{"formula": "cubic boron nitride", "sg": "F-43m", "case": "B monovacancy paired with Si incorporated on the B sublattice, charge 0, spin 1, about Cs symmetry, nucleus: B with 4 N at 1.52 to 1.59 Å, 3.06 Å from the atom with the most spin, mean of 2 alike", "xc": "r2SCAN on HSE06 geometries", "remark": "in a test radical the isotropic part was over 25% off the all-electron value", "isotropic ¹¹B hyperfine coupling a [MHz]": -7.17, "axial ¹¹B hyperfine coupling b (A∥ = a + 2b) [MHz]": 1.20}
{"formula": "magnesium monoxide", "case": "H in an interstitial position paired with B incorporated on the Mg sublattice, charge +1, spin 1/2, about Cs symmetry, nucleus: B with 3 O at 1.47 to 1.51 Å, 1 H at 1.56 Å and 3 Mg at 2.49 to 2.52 Å, part of the defect and with the most spin", "xc": "hybrid DFT (HSE06)", "remark": "this charge is never the stable one; in a test radical the isotropic part was over 25% off the all-electron value", "isotropic ¹¹B hyperfine coupling a [MHz]": 343, "axial ¹¹B hyperfine coupling b (A∥ = a + 2b) [MHz]": 32.3}
{"formula": "4H-SiC", "sg": "P63mc", "case": "B on Si's site next to Be on Si's site, 4H polytype, charge 0, spin 1/2, on the hexagonal site of Si and the hexagonal site of Si, about C1 symmetry, nucleus: B with 4 C at 1.60 to 1.91 Å, part of the defect, 3.54 Å from the atom with the most spin", "xc": "r2SCAN on HSE06 geometries", "remark": "the cell is far too small for this state; in a test radical the isotropic part was over 25% off the all-electron value", "isotropic ¹¹B hyperfine coupling a [MHz]": -3.41, "axial ¹¹B hyperfine coupling b (A∥ = a + 2b) [MHz]": 0.53}
{"formula": "β-trisilicon tetranitride", "case": "B incorporated on the Si sublattice paired with Al incorporated on the Si sublattice, charge -1, spin 1/2, about Cs symmetry, nucleus: B with 4 N at 1.59 to 1.63 Å, part of the defect, 1.63 Å from the atom with the most spin", "xc": "PBEsol on HSE06 geometries", "isotropic ¹¹B hyperfine coupling a [MHz]": -13.4, "axial ¹¹B hyperfine coupling b (A∥ = a + 2b) [MHz]": 1.67, "quadrupole coupling eQVzz/h of ¹¹B [MHz]": 0.18, "net spin on the atom (in its Voronoi cell) [electrons]": -0.006}